Simulation summary

SiH4 adsorbed on Si-terminated C54-TiSi2(111) precovered with 15.4 F per nm², 1.36 nm² cell by rev-vdW-DF2 (remark: the surface itself rearranges; the layer rearranges into a lower form than its reference; the layer has a lower arrangement that the search missed; may include a further rebuilding of the surface) → net Bader charge of the adsorbate 0.03 e, work-function difference between the surface with and without the adsorbate -0.08 eV, highest harmonic wavenumber of the adsorbate 2201 cm⁻¹
W(NtBu)2(NMe2)2 adsorbed on hydroxylated rutile SnO2(110), with 4.7 terminal OH and 4.7 bridging OH per nm², coverage 0.58 per nm², intact by r2SCAN+rVV10 (remark: the gap nearly closes, so it's sensitive to the cell and method; at best metastable, as a reacted form is lower in r2SCAN+rVV10) → net Bader charge of the adsorbate 0.13 e, change in vacuum level on adsorption -0.60 eV
Hf(CH3NCH2)(N(CH3)2)2Cp adsorbed on Hf/N-terminated HfN(100) by rev-vdW-DF2 (remark: some starts fell apart, so it may be short-lived) → net Bader charge of the adsorbate -1.10 e, adsorption-induced work function change at a coverage of one adsorbate per 1.54 nm² 0.10 eV, highest harmonic wavenumber of the adsorbate 3124 cm⁻¹
MoF6 adsorbed on amorphous HfO2 with 6.7 F per nm², coverage 0.84 per nm², intact by r2SCAN+rVV10 (remark: one small patch, and a learned potential made the glass; the surface is metastable, as it has a lower form; a bond of the surface opens) → net Bader charge of the adsorbate -0.61 e, change in vacuum level on adsorption 0.81 eV
Al(CH3)2 on θ-CuAl2(001), Al-terminated, precovered with dmap at 2.2 nm⁻², 1.83 nm² cell, dmap: 1-dimethylamino-2-propoxide by rev-vdW-DF2 (remark: the surface itself rearranges) → net Bader charge of the adsorbate 0.11 e, work-function difference between the surface with and without the adsorbate 0.35 eV, highest harmonic wavenumber of the adsorbate 3011 cm⁻¹
Ti(OiPr)4 adsorbed on bare GaAs(110), coverage 0.55 per nm², intact by r2SCAN+rVV10 → net Bader charge of the adsorbate -0.08 e, change in vacuum level on adsorption -1.10 eV
OH on an initially clean (110) surface of GaSb, coverage 0.63 per nm², intact by r2SCAN+rVV10 → net Bader charge of the adsorbate -0.65 e, change in vacuum level on adsorption 0.21 eV, absolute value of the Hirshfeld magnetic moment on the adsorbate 0.01 μB
adsorbed N(CH3)2 on the mixed Ru/Si-terminated (110) surface of CsCl-type RuSi with a precoverage of 14.4 Si atoms per nm², 0.97 nm² cell by rev-vdW-DF2 (remark: the surface itself rearranges) → net Bader charge of the adsorbate -0.72 e, work-function difference between the surface with and without the adsorbate -0.48 eV, highest harmonic wavenumber of the adsorbate 2992 cm⁻¹
Ni(CO)4/CH3-covered δ-Ni2Si(100) (b < a < c, Ni-terminated, 5.7 CH3/nm²), 1.05 nm² cell by rev-vdW-DF2 (remark: the layer rearranges into a higher form than its reference, and a lower one may exist; it may split as it lands) → net Bader charge of the adsorbate -0.53 e, work-function difference between the surface with and without the adsorbate 1.07 eV, highest harmonic wavenumber of the adsorbate 2025 cm⁻¹
SiMe3(NMe2) adsorbed on GaN(0001), with three F for every four top Ga atoms, coverage 0.95 per nm², intact by r2SCAN+rVV10 (remark: the slab has an unscreened polarization field; a bond of the surface opens) → net Bader charge of the adsorbate 0.37 e, change in vacuum level on adsorption -1.50 eV
atomic H adsorbed on Ru(10-15) precovered with 11.8 H per nm², 1.69 nm² cell by rev-vdW-DF2 → net Bader charge of the adsorbate -0.15 e, work-function difference between the surface with and without the adsorbate -0.13 eV, highest harmonic wavenumber of the adsorbate 1483 cm⁻¹
AlH(CH3) on γ-TiAl(110), Al-terminated, precovered with I (7.3 nm⁻²), 1.37 nm² cell by rev-vdW-DF2 (remark: the surface itself rearranges; an adsorbed state may be short-lived; the layer has a lower arrangement that the search missed; the search may have missed a lower arrangement of the layer; may include a further rebuilding of the surface) → net Bader charge of the adsorbate 0.66 e, work-function difference between the surface with and without the adsorbate -0.34 eV, highest harmonic wavenumber of the adsorbate 3026 cm⁻¹
Zr(MeCp)2 adsorbed on Al-terminated D023-ZrAl3(110) by rev-vdW-DF2 → net Bader charge of the adsorbate -0.06 e, adsorption-induced work function change at a coverage of one adsorbate per 2.45 nm² -0.42 eV, highest harmonic wavenumber of the adsorbate 3142 cm⁻¹
Al/Ru-terminated RuAl(110) surface with adsorbed Ru(CH3C(O)CHC(CH2)O) by rev-vdW-DF2 → net Bader charge of the adsorbate -1.61 e, adsorption-induced work function change at a coverage of one adsorbate per 1.01 nm² -0.56 eV, highest harmonic wavenumber of the adsorbate 3032 cm⁻¹
BCl3 adsorbed on α-quartz SiO2(0001) with 9.7 F per nm², coverage 0.70 per nm², intact by r2SCAN+rVV10 → net Bader charge of the adsorbate 0.02 e, change in vacuum level on adsorption -0.03 eV
MoCp(NO) adsorbed on Mo(111) by rev-vdW-DF2 (remark: some starts fell apart, so it may be short-lived) → net Bader charge of the adsorbate -1.37 e, adsorption-induced work function change at a coverage of one adsorbate per 1.2 nm² -0.24 eV, highest harmonic wavenumber of the adsorbate 3135 cm⁻¹
PH3 on a-Si3N4 with 4.3 F and 4.3 NH per nm², coverage 0.86 per nm², intact by r2SCAN+rVV10 (remark: one small patch, and a learned potential made the glass; the surface is metastable, as it has a lower form) → net Bader charge of the adsorbate 0.04 e, change in vacuum level on adsorption -0.20 eV
N adatom on Cl-precovered, Si-terminated NbSi2(10-12) (3.9 Cl/nm²), 1.53 nm² cell by rev-vdW-DF2 → net Bader charge of the adsorbate -2.01 e, work-function difference between the surface with and without the adsorbate -0.01 eV, highest harmonic wavenumber of the adsorbate 746 cm⁻¹
CCHCHCHC adsorbate on the Si termination of TiSi(210) (axis convention b < c < a) by rev-vdW-DF2 → net Bader charge of the adsorbate -2.51 e, adsorption-induced work function change at a coverage of one adsorbate per 0.97 nm² -0.28 eV, highest harmonic wavenumber of the adsorbate 3076 cm⁻¹
SiHCl3 adsorbed on Si-terminated PtSi(011) (axes b < a < c) precovered with 15.8 Si per nm², 1.58 nm² cell by rev-vdW-DF2 (remark: the search may have missed a lower arrangement of the layer) → net Bader charge of the adsorbate -0.05 e, work-function difference between the surface with and without the adsorbate 0.08 eV, highest harmonic wavenumber of the adsorbate 2203 cm⁻¹
SiH3CH3 adsorbed at 9.6 CO nm⁻² precoverage on the Si-terminated tetragonal WSi2(112) surface, 1.24 nm² cell by rev-vdW-DF2 (remark: the surface itself rearranges; the layer rearranges into a lower form than its reference; the layer has a lower arrangement that the search missed; the search may have missed a lower arrangement of the layer; may include a further rebuilding of the surface; the layer is metastable) → net Bader charge of the adsorbate 0.09 e, work-function difference between the surface with and without the adsorbate -0.40 eV, highest harmonic wavenumber of the adsorbate 3055 cm⁻¹
CO adsorbed on fluorinated anatase TiO2(001), with 4.7 terminal F per nm², coverage 0.78 per nm², intact by r2SCAN+rVV10 (remark: the real surface's reconstruction is left out) → net Bader charge of the adsorbate 0.05 e, change in vacuum level on adsorption -0.45 eV
Rh(cyclo[CCHCHCHCH])(CH2CHCHCH2) adsorbed on Rh(100) by rev-vdW-DF2 (remark: an adsorbate's ring lies on the surface, and has nearly left its metal) → net Bader charge of the adsorbate -0.29 e, adsorption-induced work function change at a coverage of one adsorbate per 1.82 nm² -0.72 eV, highest harmonic wavenumber of the adsorbate 3113 cm⁻¹
AlH(CH3)2 on EtCp-precovered (3.0 nm⁻²) Al/Ni-terminated NiAl(110), 1.64 nm² cell by rev-vdW-DF2 → net Bader charge of the adsorbate 0.12 e, work-function difference between the surface with and without the adsorbate 0.18 eV, highest harmonic wavenumber of the adsorbate 3056 cm⁻¹
Co(acac)2 adsorbed on Co/Si-terminated CoSi(100) precovered with 5.1 CH3 per nm², 1.56 nm² cell, acac: acetylacetonate by rev-vdW-DF2 → net Bader charge of the adsorbate -0.05 e, work-function difference between the surface with and without the adsorbate 0.05 eV, highest harmonic wavenumber of the adsorbate 3104 cm⁻¹
CoCl adsorbed on Si-terminated CoSi2(111) precovered with 5.4 Co per nm², 1.12 nm² cell by rev-vdW-DF2 → net Bader charge of the adsorbate -0.23 e, work-function difference between the surface with and without the adsorbate 0.26 eV, highest harmonic wavenumber of the adsorbate 329 cm⁻¹
CH on the Ni/Si-terminated (111) surface of NiSi at an initial O coverage of 13.0 atoms nm⁻², 1.16 nm² cell by rev-vdW-DF2 (remark: the surface itself rearranges; the layer rearranges into a lower form than its reference; the layer has a lower arrangement that the search missed; may include a further rebuilding of the surface) → net Bader charge of the adsorbate -1.63 e, work-function difference between the surface with and without the adsorbate -0.11 eV, highest harmonic wavenumber of the adsorbate 2985 cm⁻¹
Ta(NtBu)(NEt2)3 adsorbed on a free monolayer of h-BN, coverage 0.74 per nm², intact by r2SCAN+rVV10 → net Bader charge of the adsorbate -0.01 e, change in vacuum level on adsorption -0.11 eV
hexafluorobutadiene adsorbed on bare hexagonal La2O3(0001), coverage 0.83 per nm², intact by r2SCAN+rVV10 (remark: at best metastable, as a reacted form is lower in r2SCAN+rVV10) → net Bader charge of the adsorbate -0.29 e, change in vacuum level on adsorption 0.86 eV
Sc(CH3NCH2)(ads) on the mixed Sc–Si termination of ScSi(010) (unit cell edges c < a < b) by rev-vdW-DF2 → net Bader charge of the adsorbate -0.34 e, adsorption-induced work function change at a coverage of one adsorbate per 1.16 nm² 0.06 eV, highest harmonic wavenumber of the adsorbate 2952 cm⁻¹
Hf(NEtMe)4 adsorbed on bare MgO(100), coverage 0.71 per nm², intact by r2SCAN+rVV10 → net Bader charge of the adsorbate -0.26 e, change in vacuum level on adsorption -0.03 eV
ZnEt2 adsorbed on bare diamond(100), with symmetric dimers (2×1), coverage 0.99 per nm², intact by r2SCAN+rVV10 (remark: a lower magnetic state wasn't used; at best metastable, as a reacted form is lower in r2SCAN+rVV10) → net Bader charge of the adsorbate 0.45 e, change in vacuum level on adsorption -0.50 eV